Calculated properties

crystal; symmetry; case; theory; remark; result
wurtzite AlN with Ga on 33.3% of the cation sites; -; stress-free, one quasi-random Al32Ga16N48 cell; DFT-HSE06; -; "static dielectric tensor component ε_11 = ε_22 at constant strain (3 ∥ c) 8.22; ε_zz (static, z ∥ c) at constant strain 9.44"
trigonal Pd-In compound Pd2In3; #164; no grain boundaries, completely diffuse surface scattering, orientation average; r²SCAN + a Boltzmann size-effect model; "not checked against measurements; its bulk resistivity comes from a calculation that missed its lab check"; "295 K resistivity of a square nanowire, 5 nm × 5 nm cross-section 39.7 uOhm cm; 295 K resistivity of a square nanowire, 10 nm × 10 nm cross-section 24.3 uOhm cm; 295 K resistivity of a square nanowire, 20 nm × 20 nm cross-section 16.5 uOhm cm; 295 K resistivity of a square nanowire, 50 nm × 50 nm cross-section 11.8 uOhm cm"
hydroxylated (101) surface of α-cristobalite SiO2, 4.9 OH nm⁻², all single silanols; -; "reaction O-WF5* + NH3 → O-WF4(NH2)* + HF (co-reactant's ligand exchange; following O-H* + WF6 → O-WF5* + HF; the grafted W is bonded to one O of the surface), 1.63 nm² slab cell"; RPBE//r²SCAN+rVV10; "r2SCAN+rVV10 missed its lab check on barriers; a higher saddle may lie on the way; a lower path may exist; other bonds change too"; overall activation energy, largest rise from any state to a later one, with desorption included 0.89 eV
(Mg, Ta)-codoped w-GaN with Mg on 33.3% and Ta on 16.7% of cation sites; -; zero external stress, random alloy modelled by one Ga24Mg16Ta8N48 SQS; r²SCAN+rVV10; not checked against measurements; "static dielectric tensor component ε_11 = ε_22 at constant strain (3 ∥ c) 10.40; ε_zz (static, z ∥ c) at constant strain 12.47"
chlorinated monoclinic HfO2(-111), with 2.3 terminal Cl and 6.9 bridging Cl per nm²; -; one impact of a neutral 25 eV Ar atom, incident along the normal, aimed at a point 0.1 Å from the highest atom, which is Cl, on a line that passes 0.07 Å from Cl 2.1 Å above the top and 0.70 Å from Hf 0.2 Å below the top, slab at 0 K, depths below the host's highest atom, negative above it; r²SCAN molecular dynamics; one trajectory, not a mean; "instantaneous separation r between the projectile and its nearest neighbour at 1.2 fs 3.67 Å; instantaneous separation r between the projectile and its nearest neighbour at 7.1 fs 3.02 Å; instantaneous separation r between the projectile and its nearest neighbour at 13.1 fs 2.38 Å; instantaneous separation r between the projectile and its nearest neighbour at 19.4 fs 1.81 Å; instantaneous separation r between the projectile and its nearest neighbour at 24.4 fs 1.63 Å; instantaneous separation r between the projectile and its nearest neighbour at 39.8 fs 2.36 Å"
substitutional Sn on the Ru site at the Σ3 (112)[1-10] symmetric tilt grain boundary of CsCl-type RuAl; -; solute concentration at the boundary of 1 atom/0.87 nm²; DFT-r2SCAN; "not checked against measurements; the host has moments that may be an artifact"; segregation energy at the most stable site, relative to a substitutional site in bulk RuAl (negative = favorable segregation) -0.60 eV
bond-breaking step MoO2Cl2* → MoO2Cl* + Cl* on oxygen-precovered molybdenum (321), 10.8 O nm⁻²; -; simulation cell of 1.11 nm² in the surface plane; harmonic transition-state theory on RPBE//rev-vdW-DF2; "the layer rearranges into a higher form than its reference, and a lower one may exist; may be too fast, as any rise to the separated fragments isn't counted; further bonds break past the saddle"; log10 of the unblocked reaction probability per gas-surface encounter at 300 °C (no blocking by the layer) -4.2
gaseous Mo(CH3CH(CH3)O)Cl4; -; -; ωB97X-D3(BJ); -; permanent electric dipole moment (μ) 5.60 D
O vacancy in amorphous In–Ga–Zn–O with a cation ratio In:Ga:Zn of 10:1:1; -; averaged over 3 sites whose O site has 2 In and 1 Zn neighbours; DFT-HSE06; "a learned potential made the glass; not checked against measurements"; lowest single-hop migration barrier of the vacancy in charge state +2 0.53 eV
mixed Cl/F-terminated Si(111), made from the one-Cl-per-top-Si-atom surface by replacing 2.6 Cl per nm² with F; -; removal of one surface atom as SiF2(g), lateral cell area of 1.15 nm²; rev-vdW-DF2//r²SCAN+rVV10; "not checked against measurements; an upper bound"; removal energy at the easiest site found, with any ligands taken from the surface 4.84 eV
gas-phase reaction CH4 → CH3 + H; -; -; ωB97M-V//PBE0-D3(BJ); -; "reaction enthalpy for bond cleavage at 298 K 438.7 kJ mol⁻¹; reaction free energy at 298 K and 1 bar 402 kJ mol⁻¹; reaction free energy at 500 K and 1 bar 376 kJ mol⁻¹; reaction free energy at 700 K and 1 bar 348 kJ mol⁻¹"
interstitial O near the interface of SiO2 on Si(001) under 1.5% biaxial compression; -; on the a-SiO2 side, 6.0 Å from interface 1, bonds to Si: 2 at charge 0, 2 at charge -2; DFT-r2SCAN; "one site in one model; shallow levels aren't counted; probably a metastable form; the defect moves or rebonds away from this site; its depth differs with its charge"; single stable charge state over the full range of E_F in the Si gap -2 e
neutral Ti atom interacting with a neutral Ag atom in vacuum; -; lowest-energy electronic state found; scalar-relativistic r²SCAN; -; "energy of the second-lowest electron configuration found relative to the lowest at r = 1.8 Å 0.02 eV; energy of the second-lowest electron configuration found relative to the lowest at r = 2 Å 0.03 eV; energy of the second-lowest electron configuration found relative to the lowest at r = 2.2 Å 0.04 eV; energy of the second-lowest electron configuration found relative to the lowest at r = 2.4 Å 0.06 eV"
reaction Al(Me-amd)* → Al* + Me-amd* on Ir(111); -; Me-amd: N,N'-dimethylacetamidinate; RPBE//rev-vdW-DF2; this method puts whole depositions too far uphill; ΔE_r (each adsorbed species calculated separately) 1.28 eV
gas-phase reaction Sc(MeCp)3 → Sc(cyclo[C(CH2)CHCHCHCH])(MeCp) + cyclo[C(CH3)CHCH2CHCH]; -; -; ωB97M(2)//PBE0-D3(BJ); not checked against measurements; reaction enthalpy Δ_rH at T = 298 K 205.6 kJ mol⁻¹
monoclinic InGaZnO4 (indium gallium zinc oxide); #10; Cr_Ga, cation-ordered cell, minimum-energy defect configuration for every charge state; DFT-r2SCAN; "the supercell may bias an open shell's anisotropy; not checked against measurements"; "linear strain dependence of the formation energy under in-plane biaxial tension on (001), defect charge +2, Fermi level pinned at the valence band edge 99 meV/%; strain derivative of the defect formation energy under uniaxial tension along [100], charge state +2, Fermi level at the VBM 5 meV/%"